With DD-PBE0 on HSE06 geometries, we obtain for the tungsten-strontium pair (WHf–SrHf) in ZrHfO₄ (space group Pc) (polar orthorhombic phase, Hf and Zr in alternate (001) planes, charge -2, spin 1, about C1 symmetry, nucleus: Zr with 7 O at 2.04 to 2.25 Å, 3.43 Å from the atom with the most spin) (remark: hardly checked against measurements for such a metal; the isotropic part is numerically unsure by about 3 MHz; the isotropic part lacks core polarization) an isotropic ⁹¹Zr hyperfine coupling a of -5.92 MHz.